Simulation summary

At the SevenNet-l3i5+D3(BJ) (machine-learned potential) level, a neutral Se vacancy (site 3 of 4) in MoSSe [P3m1] (36-atom cell, from the pure elements) shows a defect formation energy of 2.27 eV.
At the GGA-PBEsol level, the (010) surface of LiC [Immm] (4.8 Å film) shows an electron affinity of 2.58 eV.
At the AM05 level, the point defect N(i)^{0} in ordered Ge0.5Si2.5N4 [Pm] (simulation box of 28 atoms) shows a net spin moment of the cell of 1 μB and a largest spin moment on one atom of 0.541 μB.
According to GGA-PBE, the point defect v(Ba)^{0} (site 1 of 2) in Ba2MnO3 [C2/c] (simulation box of 24 atoms) (remark: not the ground state) has a net spin moment of the cell of 18 μB and a largest spin moment on one atom of 3.498 μB.
According to GGA-PBEsol, InGaAl2O6 [R3] (remark: doubtful) has a hole mass (harmonic mean over directions) of 1.899 m_e.
According to vdW-DF-C09, the (110) face of L10 NiPt [P4/mmm] (11.4 Å thick layer) has a calculated band gap of 0.00 eV. When bulk Pt0.5Ni0.5 (alloy, disordered fcc, Fm-3m) is measured, the band gap is 0 eV (a metal, no gap).
According to GGA-PBE, the (11-20) face of TaVC [P3m1] (7.6 Å thick layer) has a mean distance to the nearest neighbour of 2.033 Å, a distance between the film's outermost nuclei of 5.960 Å and a shortest distance between two atoms of 1.953 Å.
At the GGA-PBE level, Mg2AsCl [R-3m] shows a volume of 22.0 Å³ per atom.
At the GGA-PBE level, Nb6HgSn [Pm-3] shows an energy of formation of 0.00 eV per atom.
According to r2SCAN+rVV10, the (10-10) surface of CoPd [R-3m] (3.9 Å film) has a calculated band gap of 0.00 eV. When bulk Pd0.5Co0.5 (alloy) is measured, the band gap is 0 eV (metallic, no gap).
At the r²SCAN level, the point defect Ag(Zn) in LiZn3 [P6_3/mmc] (5.56% Ag-doped) shows a lattice constant a of 5.452 Å, a lattice constant c of 4.336 Å, a mean distance from the doped site to its 12 nearest neighbours of 2.722 Å and a change in volume per atom of 1.264 %.
According to r²SCAN, a sheet of AlGa3Te4 has a mean distance to the nearest neighbour of 2.555 Å, a height between the outermost atoms of 3.574 Å, a lattice constant a of 5.420 Å, a lattice constant b of 7.928 Å, a mean distance from Al to its 4 nearest neighbours of 2.611 Å and a mean distance from Ga to its 4 nearest neighbours of 2.640 Å.